First-principles data

Task: estimate the HSE06 on r2SCAN geometries result for an O atom (bonded to 2 In and 1 Ga; 2.95 Å from the defect) at an O vacancy holding one H (charge -1; as H on metal; the missing O was bonded to 3 In and 1 Ga; nearest metals In at 2.1 Å, In at 2.2 Å, Ga at 2.5 Å, In at 2.7 Å and In at 3.6 Å) in non-crystalline In-Ga oxide of metal composition In:Ga = 3:1 (remark: such values missed their lab check; a learned potential made the glass; it may ionize in a larger cell; metals trap two of the electrons, and in HSE06 such forms are almost never as stable as charge +1).
Answer: ¹⁷O quadrupolar coupling constant C_Q 5.36 MHz

Q: What does PBEsol on r2SCAN geometries give for zirconium substituting for titanium (ZrTi) in B2Ti (P6/mmm) (remark: not checked against measurements; may not be converged with the cell's size)?
A: The defect formation energy of dissolved Zr, chemical potentials fixed by bulk Zr and bulk Ti is 0.71 eV.